First-principles data

DFT (r2SCAN) gives BaCa3Se4 (P4/mmm) a hole conductivity effective mass (directional harmonic mean) of 0.451 mₑ.